Compound  System  Functional  Remark  Result
bare Ru(0001) slab  I atom (bonded to Ti, and to Ru of the surface; one of 2 alike) of intact adsorbed TiI4, adsorbed at an areal density of 0.99/nm²  r²SCAN ΔSCF on r²SCAN+rVV10 geometries  its lab check passed, but had no case like this; partly dissociated, with a bond stretched by over 18%; at best metastable, as a reacted form is lower  I 3d5/2 core-level binding energy relative to E_F (calibrated against one experimental peak) 619.62 eV
amorphous SiO2 with 1.4 free OH per nm²  one impact of a neutral 50 eV Ar atom, incident at 55° from the normal, on a line that passes 1.36 Å from O 3.6 Å below the top and 1.60 Å from O 4.2 Å below the top, slab at 0 K  PBEsol on r²SCAN geometries  not checked against measurements; a longer run might end differently; one trajectory, not a mean; a learned potential made the glass  lasting energy change of the relaxed slab holding the Ar and whatever left it, at rest, relative to the untouched slab and the free projectile 4.97 eV
vacuum-separated HfO2 (011) slab containing 8 cation planes and constructed from the non-centrosymmetric orthorhombic structure (space group Pca2_1)  polar c axis, coverage of 5 H2O per 37 Å² on each face  r²SCAN+rVV10  not checked against measurements; the bare film is only metastable; some molecules are loosely bound and turn easily; sensitive to the arrangement of H  ionization potential change ΔI compared with the bare slab (bulk valence band top to vacuum level, both faces averaged) -0.09 eV
transition structure for formation of GeHCl3 and GeH3Cl via gas-phase ligand exchange of GeCl4 with GeH4  singlet PES  ωB97X-D3(BJ)  -  absolute value of the imaginary frequency 309 cm⁻¹; d(Ge–Ge) of the additional bond between the reactants 3.16 Å; Ge–Ge Mayer bond order (additional bond between the reactants) 0.13; Hirshfeld fragment charge (first reactant) -0.15 e
the reaction NiCp(NO)(g) + 6/5 SiH3Cl(g) → NiSi(s) + 4/5 CpH(g) + 1/5 SiCl2(g) + CO(g) + 4/5 HCl(g) + NH3(g)  -  optB88-vdW//rev-vdW-DF2  this method missed its lab check, putting depositions too far uphill  electronic reaction energy ΔE_r -1.86 eV; ΔG_rxn (200 °C, each gas at 1 bar) -2.83 eV; ΔG_rxn (300 °C, each gas at 1 bar) -3.06 eV; ΔG_rxn (400 °C, each gas at 1 bar) -3.29 eV
elementary step SiClI3* → SiClI2* + I* at the Co/Si-terminated (110) surface of CoSi2  -  rev-vdW-DF2  this method missed its lab check  intrinsic activation energy of the surface step, from the adsorbed reactant 0.07 eV; E_TS relative to the gas-phase reactant -1.07 eV
a bilayer of H-MoSeTe (Te-Mo-Se from the bottom) on H-MoSeTe (Se-Mo-Te from the bottom) sliding from AbA BcB to AbA CaC stacking  sites lettered from the bottom, anions in capitals  LDA  the same calculation in r2SCAN+rVV10 missed its lab check  shear domain-wall width w from the Frenkel-Kontorova (FK) model 3.58 nm
N(CH3)2* dissociation to CH3NCH2* + H* over Si-precovered, Si-terminated TaSi2(10-12) (11.8 adatoms/nm²)  surface cell area 1.53 nm²  RPBE//rev-vdW-DF2  not checked against measurements  reaction energy for separately adsorbed reactants and products -0.10 eV
β-Si3N4(0001) with 6.0 NH2 and 6.0 NH per nm²  gain peak (mostly the C-H stretch of CH bonded to two C and Ru) in the infrared difference spectrum (after less before, reacting groups only, field normal to the surface, 20 cm-1 line width) of the step Ru(chd)(CO)3 → Ru(chd)(CO)2* + CO (chd = 1,3-cyclohexadiene), 1.5 nm² cell  r²SCAN+rVV10  not checked against measurements; the product may have lower forms  IR intensity gained per cell (single-line equivalent at equal height) 18 km/mol
RhCl2(ads) → RhCl(ads) + Cl(ads) on Rh(211) at a P precoverage of 3.7 nm⁻²  surface cell area 1.07 nm²  r²SCAN+rVV10//rev-vdW-DF2  this method puts whole depositions too far uphill; the slab's lower magnetic state isn't used  reaction energy for separately adsorbed reactants and products -0.44 eV
reaction Si2H6* → 2 SiH3* on Si-terminated tetragonal MoSi2(112) precovered with 1.8 C6H6 per nm²  surface cell area 1.65 nm²  optB88-vdW//rev-vdW-DF2  not checked against measurements; an adsorbed state may be short-lived  reaction energy for separately adsorbed reactants and products -0.78 eV
4H-SiC  Pd incorporated on the C sublattice (Pd_C), 4H polytype, C(h) site, q = 0, defect concentration 1×10²⁰ cm⁻³  HSE06 (partly with r²SCAN force constants) + T-matrix and Boltzmann transport  the same calculation in r2SCAN missed its lab check; from a small supercell, whose images affect the defect strongly  mode-averaged phonon-defect scattering rate at 2 THz with only the interatomic force constants (IFCs) perturbed 0.33 ns⁻¹; mode-averaged phonon-defect scattering rate at 3 THz with only the interatomic force constants (IFCs) perturbed 1.9 ns⁻¹; mode-averaged phonon-defect scattering rate at 4 THz with only the interatomic force constants (IFCs) perturbed 7.9 ns⁻¹; mode-averaged phonon-defect scattering rate at 6 THz with only the interatomic force constants (IFCs) perturbed 130 ns⁻¹; mode-averaged phonon-defect scattering rate at 8 THz with only the interatomic force constants (IFCs) perturbed 150 ns⁻¹; mode-averaged phonon-defect scattering rate at 12 THz with only the interatomic force constants (IFCs) perturbed 110 ns⁻¹